AlSc<sub>6</sub>Si<sub>2</sub> (No. 71) by r2SCAN -> electronic DOS at the Fermi energy 0.69 per eV per atom
Sn<sub>2</sub>Pd<sub>4</sub>LaSr (No. 187) by r2SCAN -> electronic DOS at the Fermi energy 0.54 per eV per atom
Al<sub>2</sub>Cr<sub>3</sub>TaC<sub>2</sub> (No. 156) by r2SCAN -> electronic DOS at the Fermi energy 0.51 per eV per atom
Ga<sub>6</sub>RhRu<sub>5</sub> (No. 71) by r2SCAN -> electronic DOS at the Fermi energy 0.76 per eV per atom
Ta6NiRu (Pm-3) by r2SCAN -> electronic DOS at the Fermi energy 0.63 per eV per atom
Pd<sub>9</sub>TaY<sub>2</sub> (No. 123) by r2SCAN -> electronic DOS at the Fermi energy 0.13 per eV per atom
SnPtPd<sub>2</sub> (No. 123) by r2SCAN -> electronic DOS at the Fermi energy 0.20 per eV per atom
Ir<sub>4</sub>Sc<sub>4</sub>Y<sub>5</sub> (No. 87) by r2SCAN -> electronic DOS at the Fermi energy 1.07 per eV per atom
InRu<sub>4</sub>Sb<sub>12</sub> (No. 204) by r2SCAN -> electronic DOS at the Fermi energy 0.91 per eV per atom
Ca<sub>6</sub>P<sub>2</sub>N (No. 14) by r²SCAN+rVV10 -> electronic DOS at the Fermi energy 0.040 per eV per atom
Ga<sub>3</sub>RhY<sub>3</sub> (No. 12) by r2SCAN -> electronic DOS at the Fermi energy 0.45 per eV per atom
AuBa<sub>4</sub>N (No. 63) by r2SCAN -> electronic DOS at the Fermi energy 0.58 per eV per atom
Ni<sub>4</sub>Ca<sub>2</sub>GeSi<sub>3</sub> (No. 115) by r2SCAN -> electronic DOS at the Fermi energy 0.48 per eV per atom
Pd<sub>2</sub>Mg<sub>2</sub>Si<sub>3</sub> (No. 12) by r2SCAN -> electronic DOS at the Fermi energy 0.28 per eV per atom
In<sub>6</sub>Y<sub>5</sub>La (No. 71) by r2SCAN -> electronic DOS at the Fermi energy 0.47 per eV per atom
CrTlBr<sub>3</sub> (No. 221) by r²SCAN+U+rVV10 -> electronic DOS at the Fermi energy 0.16 per eV per atom
ScMg<sub>6</sub>S<sub>8</sub> (No. 225) by r2SCAN -> electronic DOS at the Fermi energy 0.43 per eV per atom
La6Sn2AsTe3 (C2/m) by r²SCAN+rVV10 -> electronic DOS at the Fermi energy 0.24 per eV per atom
Y4Au3Ge (Pmm2) by r2SCAN -> electronic DOS at the Fermi energy 0.55 per eV per atom
Rh<sub>3</sub>Fe<sub>4</sub> (No. 139) by r2SCAN -> electronic DOS at the Fermi energy 0.55 per eV per atom
Fe<sub>5</sub>Mn<sub>3</sub>Ca<sub>5</sub>Sr<sub>3</sub>O<sub>24</sub> (No. 1) by r²SCAN+U -> electronic DOS at the Fermi energy 0.12 per eV per atom
Ga<sub>3</sub>InBa<sub>2</sub> (No. 69) by r2SCAN -> electronic DOS at the Fermi energy 0.53 per eV per atom
GaSr<sub>2</sub>Ge<sub>6</sub> (No. 12) by r2SCAN -> electronic DOS at the Fermi energy 0.19 per eV per atom
Ni<sub>9</sub>Hf<sub>2</sub>As (No. 123) by r2SCAN -> electronic DOS at the Fermi energy 0.32 per eV per atom
Sn<sub>3</sub>PdSc<sub>3</sub> (No. 12) by r2SCAN -> electronic DOS at the Fermi energy 0.46 per eV per atom
Al<sub>13</sub>Mg<sub>7</sub> (No. 164) by r2SCAN -> electronic DOS at the Fermi energy 0.31 per eV per atom
InRhY<sub>4</sub>Ge<sub>4</sub> (No. 12) by r2SCAN -> electronic DOS at the Fermi energy 0.30 per eV per atom
Pd<sub>7</sub>GeP<sub>2</sub> (No. 139) by r2SCAN -> electronic DOS at the Fermi energy 0.54 per eV per atom
Au<sub>5</sub>Ag (No. 189) by r2SCAN -> electronic DOS at the Fermi energy 0.27 per eV per atom
AlCoCrB<sub>2</sub> (No. 38) by r2SCAN -> electronic DOS at the Fermi energy 0.23 per eV per atom
AlGa<sub>5</sub>Sc<sub>2</sub> (No. 55) by r2SCAN -> electronic DOS at the Fermi energy 0.40 per eV per atom
Pd5PtAl2 (Pbam) by r2SCAN -> electronic DOS at the Fermi energy 0.75 per eV per atom